DFT results

DFT (r2SCAN) predicts that BaMgGaGe2 (I-4m2) has a permittivity at 633 nm (ε1) of 13 and a permittivity at 633 nm (ε2) of 18.